First-principles data

reaction Ni(CH2CHCH2)2(g) + H2(g) → Ni(s) + 2 CH3CHCH2(g) / RPBE//rev-vdW-DF2 (remark: this method missed its lab check, putting depositions too far uphill) / electronic reaction energy: -1.68 eV / reaction free energy with each gas at 1 bar (200 °C): -1.75 eV / reaction free energy with each gas at 1 bar (300 °C): -1.80 eV / reaction free energy with each gas at 1 bar (400 °C): -1.85 eV
amorphous SiO$_2$ with 4.1 OH per 100 Å² of surface, reaction OH* + phenol → OPh* + H2O, 1.45 nm² of surface per supercell / r2SCAN+rVV10 (remark: this method missed its lab check on barriers; one patch of a glass that a learned potential made; the slab has a lower form) / transition-state energy (relative to the separated reactants): 0.38 eV
t-Hf$_{0.5}$Zr$_{0.5}$O$_2$:Sc (P42/nmc) with 6.25% Sc on the cation sublattice and 1.56% charge-compensating V_O on the O sublattice, 0% biaxial strain relative to the polar phase's (001) plane, lowest-energy orientation for this phase, one Hf$_{15}$Zr$_{15}$Sc$_2$O$_{63}$ SQS cell / r2SCAN+rVV10 / effective coordination number of Sc: 6.1 / mean bond length of Sc: 2.145 Å / effective coordination number of Hf: 6.4 / mean bond length of Hf: 2.128 Å / effective coordination number of Zr: 6.5 / mean bond length of Zr: 2.152 Å
gaseous InMe2(PH3)⁻, in loosely held pieces, anion of: dimethyl(phosphine)indium / ωB97M-V//ωB97X-D3(BJ) / ground-state spin multiplicity: 1
O-vacancy defect near the interface between SiO$_2$ and Si(110), a-SiO$_2$ side, 0.2 Å from interface 1, site with 2 Si nearest neighbors / DFT-HSE06 (remark: one site in one model; this method missed its lab check) / isotropic Si-29 hyperfine coupling of the atom with the most spin (charge state +1): -238.5 MHz
Ta(NMe2)5 adsorbed on bare TiN(100), molecular adsorption, coverage 0.86 nm⁻² / r2SCAN+rVV10 / net Bader charge on the adsorbate: -0.59 e / work function change on adsorption: -0.21 eV
gaseous SiPhF2, name: difluoro(phenyl)silicon / ωB97M-V//ωB97X-D3(BJ) (remark: not checked against measurements) / vertical ionization energy: 8.24 eV / adiabatic ionization energy: 6.96 eV / vertical electron affinity: 1.25 eV / adiabatic electron affinity: 1.99 eV / anion vertical detachment energy: 2.64 eV
WOF$_3$(AsH$_3$) + F⁺ + 2e⁻ channel in the electron ionization of gas-phase WOF$_4$(AsH$_3$) / PBE0-D3(BJ)//ωB97X-D3(BJ) (remark: not checked against measurements) / thermochemical threshold energy at 0 K: 22.45 eV
adsorbed CHC(CF$_3$)O on Rh(211) / RPBE//rev-vdW-DF2 (remark: the same calculation in rev-vdW-DF2 missed its lab check) / formation energy (against CH4(g), H2O(g), HF(g) and H2(g)): 6.35 eV
Br-covered Pt(111) at a coverage of 5.0 Br atoms/nm², starting from the clean surface, removal of one surface atom as PtBr2(g), periodic surface cell, 0.80 nm² in area / rev-vdW-DF2//r2SCAN+rVV10 (remark: not checked against measurements; an upper bound) / removal energy (at the easiest site found, with any ligands taken from the surface): 4.82 eV
H$_2$PO$_4$⁻-induced Si–O bond scission in Si(CH$_3$)(OH)$_2$–OSiH$_3$ (low-k OSG cluster model) in aqueous solution, 3 added explicit waters, c(etchant) = 1 mol/L, along the associative path / r2SCAN-D4/SMD//B3LYP-D4 (remark: this method missed its lab check) / Gibbs energy barrier at 25 °C (largest rise from the reactants or any minimum reached first): 68.8 kJ/mol / log10 of the Eyring rate per bond in s⁻¹ (25 °C, 1 mol/L of etchant): 0.7
glassy InGaZnO$_4$, O atom (neighbours Zn at 1.93 Å (which has 5 O), Zn at 1.99 Å (4 O), In at 2.09 Å (6 O), Zn at 2.33 Å (5 O)), quenched sample no. 5, free of defects, convolved with a 1 eV broadening function, energies calibrated on the observed peak of ZnO / r2SCAN with half a core hole (remark: not checked against measurements; a learned potential made the glass) / peak cross-section of the O K-edge absorption (1st of 3 peaks): 1.03 Mb / peak cross-section of the O K-edge absorption (2nd of 3 peaks): 1.04 Mb / peak cross-section of the O K-edge absorption (3rd of 3 peaks): 0.60 Mb
amorphous Al$_2$O$_3$ with 7.2 OH per 100 Å² of surface, reaction [C6H5O]* + MoO2Cl2 → Cl* + [C6H5O]MoO2Cl at a full inhibitor layer of phenol (bound by phenol + OH* → C6H5O* + H2O; 3.6 per nm²), 1.11 nm² of surface per supercell / HSE06-D3(BJ)//r2SCAN+rVV10 (remark: not checked against measurements; one patch of a glass that a learned potential made; the slab has a lower form) / reaction energy (from the separated reactants to the separated products): 0.64 eV
F at the Σ11 (332)[1-10] symmetric tilt grain boundary in bcc Mo, interstitial, 1.07 solute atoms per nm² / LAK + Landauer transport (remark: the same calculation in r2SCAN missed its lab check on pure metals' clean boundaries; may not be converged) / specific resistance added to the clean boundary's: 0.024 fΩ m² / specific resistance: 0.981 fΩ m² / mean electron reflection probability: 53.2 % / Landauer conductance per area: 0.5420 ×10¹⁵ S/m²
monoclinic Ga$_2$O$_3$, defect pair of Ge incorporated on the Ga sublattice and N incorporated on the O sublattice, charge 0, on the Ga site with 4 O at 1.84 to 1.87 Å and the O site with 4 Ga at 1.87 to 2.07 Å, atom: N with 1 Ge at 1.79 Å and 3 Ga at 1.98 to 2.03 Å, part of the defect / PBEsol ΔSCF on r2SCAN geometries (remark: such values missed their lab check) / core-level N 1s binding-energy shift (relative to N on O's site at charge -1): 0.89 eV
GeCl(NH$_2$)$_2$ + Cl⁺ + 2e⁻ channel in the electron ionization of gas-phase GeCl$_2$(NH$_2$)$_2$ / B2GP-PLYP-D3(BJ)//ωB97X-D3(BJ) (remark: not checked against measurements) / thermochemical threshold energy at 0 K: 16.98 eV
gaseous pyridine / r2SCAN-D4//ωB97X-D3(BJ) (remark: this method's mean absolute error is over its lab check's limit) / vertical ionization energy: 9.34 eV
SiH(SiH$_3$)$_2$ + H⁺ + 2e⁻ channel in the electron ionization of gas-phase Si$_3$H$_8$ / PBE0-D3(BJ)//ωB97X-D3(BJ) (remark: not checked against measurements) / thermochemical threshold energy at 0 K: 17.12 eV
B4 Re1 Y1 (Pbam, orthorhombic), crystal structure from r2SCAN, cell edges c, a, b in order of increasing length / LAK + Boltzmann transport with a constant mean free path (remark: the same calculation in r2SCAN missed its lab check; the mean Hall coefficient's sign depends on the scattering that is assumed) / ordinary weak-field Hall coefficient at 295 K (negative if electron-like) (field along a): -0.948 ×10⁻¹⁰ m³/C / ordinary weak-field Hall coefficient at 295 K (negative if electron-like) (field along b): -1.65 ×10⁻¹⁰ m³/C / ordinary weak-field Hall coefficient at 295 K (negative if electron-like) (field along c): -4.64 ×10⁻¹⁰ m³/C / ordinary weak-field Hall coefficient at 295 K (negative if electron-like) (averaged over directions): -2.41 ×10⁻¹⁰ m³/C
bare m-ZrO$_2$($\bar{1}$11) surface, ordered monolayer of the phosphonic acid C18H39O3P (R-PO(OH)2 → RPO3H* + H*, R = octadecyl, H* on a surface anion), packing density 4.51 molecules/nm², 2 per supercell / r2SCAN+rVV10 on rev-vdW-DF2 geometries (remark: not checked against measurements; a proton has passed between the heads, so the equation gives their average form) / reaction energy per molecule (from the uncoated surface and the gas, negative if favourable): -4.22 eV
gaseous IrF2⁺, quintet, cation of: iridium difluoride / B2GP-PLYP-D3(BJ)//ωB97X-D3(BJ) (remark: the singlet is spin-contaminated, so the true gap may differ much) / electronic energy of the singlet relative to the quintet: 0.62 eV
trigonal LiNbO$_3$, Mg incorporated on the Nb sublattice / DD-RSH-CAM (remark: this charge state isn't settled) / distance from the Mg atom to its nearest neighbour, O (charge +3): 1.87 Å / displacement of the Mg atom from the lattice site (charge +3): 0.70 Å
wurtzite GaN with B on 20.8% of the cation sites, stress-free, one quasi-random Ga38B10N48 cell, uniform polarization reversal through the layered hexagonal structure / DFT (LDA) (remark: the same calculation in r2SCAN+rVV10 missed its lab check; real films switch at far lower fields) / intrinsic coercive field from the path's steepest slope (forward): 40.3 MV/cm / intrinsic coercive field from the path's steepest slope (backward): 39.5 MV/cm
the reaction dmbd* → CH3C(CH)C(CH2)CH3* + H* on Ru/Si-terminated CsCl-type RuSi(110), dmbd: 2,3-dimethylbutadiene / r2SCAN+rVV10//rev-vdW-DF2 (remark: the same calculation in rev-vdW-DF2 missed its lab check) / activation barrier from the adsorbed reactant: 1.27 eV / energy of the transition state relative to the gas-phase reactant: -0.36 eV
breaking of the Ge-Si bond in a cluster model of SiGe, GeH$_2$(OH)-SiH$_3$, on reaction with OH⁻ in the aqueous phase, 3 added explicit waters, c(etchant) = 1 mol/L, along the associative path / LC-ωPBE-D3(BJ)/SMD//B3LYP-D4 (remark: this method missed its lab check) / Gibbs energy of the reactant complex relative to the separated reactants (25 °C): 18.9 kJ/mol / Gibbs energy of the first transition state relative to the separated reactants (Ge-O forms and H transfer, 25 °C): 43.9 kJ/mol / Gibbs energy of the first intermediate relative to the separated reactants (adduct, 25 °C): 39.4 kJ/mol / Gibbs energy of the second transition state relative to the separated reactants (Ge-Si breaks, 25 °C): 105.4 kJ/mol / Gibbs energy of the second intermediate relative to the separated reactants (with the bond broken and a new group on the center, 25 °C): 89.3 kJ/mol / Gibbs energy of the third transition state relative to the separated reactants (H transfer, 25 °C): 97.1 kJ/mol
Ru (P6$_3$/mmc, hexagonal), free-standing 0.43 nm thick (0001) film, 2 atomic layers thick, [11$\bar{2}$0] transport direction, T = 300 K / PBEsol on rescaled r2SCAN geometries (remark: not checked against measurements) / ballistic conductance per width (Fermi level shifted by -0.2 eV): 9.84 G₀/nm / ballistic conductance per width (Fermi level shifted by -0.1 eV): 9.61 G₀/nm / ballistic conductance per width (Fermi level shifted by +0.1 eV): 9.53 G₀/nm / ballistic conductance per width (Fermi level shifted by +0.2 eV): 12.3 G₀/nm
Cl-covered Ge(110), reaction SiH2Cl2(g) + Cl* → H* + SiHCl3(g) (exchange with a surface group; the two bonds swap partners) at a surface Ge atom, 1.36 nm² cell / ωB97M-V//r2SCAN+rVV10 (remark: not checked against measurements; includes the strain of a crowded layer) / adsorption energy before reaction (negative if bound): -0.35 eV / reaction energy (from the separated reactants to the separated products): -0.70 eV / reaction energy (from the separated reactants to the adsorbed products, before desorption): -1.07 eV / desorption energy of the gaseous product: 0.37 eV
monoclinic (P21/c) ZrO2 with La on 6.25% of the cation sites and compensating vacancies on 1.56% of the O sites, stress-free, one quasi-random Zr30La2O63 cell / DFT-PBEsol (remark: not checked against measurements) / energy relative to the polar Pca21 phase: -26.5 meV per formula unit
interstitial H near the a-SiO$_2$/a-InGaZnO$_4$ interface, site in a-SiO$_2$ at 0.3 Å from interface no. 2, bound to 1 O in the +1 state and to 1 In plus 1 Zn in the -1 state / DFT-HSE06 (remark: one site in one model; one charge is only metastable; the H stays a proton, with its electrons on the stack's own atoms; a charge may be bound only by the small cell; its depth differs with its charge; this method missed its lab check) / transition level above valence band of amorphous InGaZnO4 (+1/0): 3.45 eV / transition level below conduction band of amorphous InGaZnO4 (+1/0): -0.82 eV / transition level above valence band of amorphous SiO2 (+1/0): 4.59 eV / transition level below conduction band of amorphous SiO2 (+1/0): 2.89 eV
dissociation of adsorbed Al(C$_2$H$_5$)Cl into Al(C$_2$H$_5$)* and Cl* on Al-terminated Al$_3$Ta(110) / r2SCAN+rVV10//rev-vdW-DF2 (remark: the same calculation in rev-vdW-DF2 missed its lab check; no saddle was found on the path; the top lies below the separated reactants or products) / energy of the proposed path's top above the adsorbed reactant: 0.42 eV
β-Si$_3$N$_4$(0001) with NH$_2$ and NH coverages of 6.0 and 6.0 nm⁻², etch step (*N)SnF3 + H2O(g) → *NH + SnF3(OH)(g) (H2O breaking the last Sn-N back bond; once the site has reacted with 2 HF; Sn in place of the reacting Si atom; the site also has a dative bond to *NH; the site also has a dative bond to *NH2), simulation box with 1.50 nm² in-plane area / transition-state theory on HSE06-D3(BJ)//r2SCAN+rVV10 with a ωB97M-V cluster correction (remark: r2SCAN+rVV10 missed its lab check on barriers; the products lie above the transition state) / log10 of the rate of crossing the barrier in s⁻¹ (from the gas at 1 Torr, per free site, 25 °C): -15.6 / log10 of the rate of crossing the barrier in s⁻¹ (from the gas at 1 Torr, per free site, 250 °C): -8.0 / log10 of the rate of crossing the barrier in s⁻¹ (from the gas at 1 Torr, per free site, 600 °C): -3.8 / log10 of the rate constant of crossing the barrier in s⁻¹ (from the adsorbed state, 25 °C): -13.1 / log10 of the rate constant of crossing the barrier in s⁻¹ (from the adsorbed state, 250 °C): -2.3 / log10 of the rate constant of crossing the barrier in s⁻¹ (from the adsorbed state, 600 °C): 3.5
gaseous InF3(PMe3), name: trifluoro(trimethylphosphine)indium / ωB97M-V//ωB97X-D3(BJ) / change in the cation's energy on relaxing from the neutral's geometry (the cation is in loosely held pieces): -1.63 eV